Calculated properties

Q: What does GGA-PBEsol give for GaAl2P2Sb in I-4m2?
A: The V/N is 22.9 Å^3/atom.